DFT results

compound; space group; functional; remark; result
WMo2SSe5; Cm; BEEF-vdW; -; hole effective mass mh* harmonically averaged over directions 1.143 mₑ
GaAlAuAgSe4; I-4, No. 82; r²SCAN+rVV10; -; hole effective mass mh* harmonically averaged over directions 0.266 mₑ
GaCdNaTe3; Cm, No. 8; LDA; -; hole effective mass mh* harmonically averaged over directions 0.847 mₑ
ordered AlSBr0.5I0.5; Pmm2, No. 25; rVV10; doubtful; hole effective mass mh* harmonically averaged over directions 0.500 mₑ
HfBaAs2O8; P-3, No. 147; r2SCAN; doubtful; hole effective mass mh* harmonically averaged over directions 2.087 mₑ
LiCu2AsS4; I-42m; PBEsol; -; "hole effective mass mh* harmonically averaged over directions 0.367 mₑ; G_Hill 25.31 GPa; Hill Young's modulus EH 67.07 GPa; elastic stiffness c11 83.67 GPa; elastic stiffness c12 51.50 GPa"
In3GaP3Sb; R3m; r²SCAN-L; -; hole effective mass mh* harmonically averaged over directions 0.116 mₑ
VY2PO8; I-4m2, No. 119; PBEsol; doubtful; hole effective mass mh* harmonically averaged over directions 4.392 mₑ